ωB97M-V/SMD//B3LYP-D4 run on first transition state in the aqueous cleavage of the Hf-O bond of HfF3-OSi(OH)3 (a cluster model of a silicate of Hf) by HCl, 3 further explicit waters, etchant at 1 mol/L, its parts already together, a path on which the metal first binds the new group; at this point: Hf-Cl forms finished: Wiberg bond index (WBI) for the Hf-O bond to the departing group = 0.72, partial charge on the leaving oxygen from intrinsic atomic orbital analysis = -0.98 e, Hf-Cl WBO (bond being formed) = 0.19
ωB97M-V/SMD//B3LYP-D4 run on the second transition state in the aqueous cleavage of the Hf-O bond of Hf(OSiH3)2(OH)-OSiH3 (a cluster model of a silicate of Hf) by H3PO4, 3 further explicit waters, etchant at 1 mol/L, a path on which the metal first binds the new group; at this point: 2 H transfers finished: Wiberg bond index (WBI) for the Hf-O bond to the departing group = 0.50, intrinsic atomic orbital partial charge on the central hafnium atom = 1.73 e, partial charge on the leaving oxygen from intrinsic atomic orbital analysis = -0.88 e
ωB97M-V/SMD//B3LYP-D4 run on the second intermediate in the aqueous cleavage of the Hf-O bond of Hf(OH)3-OHf(OH)3 (a cluster model of HfO2) by HF2⁻, 3 further explicit waters, etchant at 1 mol/L, a path on which the metal first binds the new group; at this point: with the bond whole and a new group other than water on the metal finished: Wiberg bond index (WBI) for the Hf-O bond to the departing group = 0.42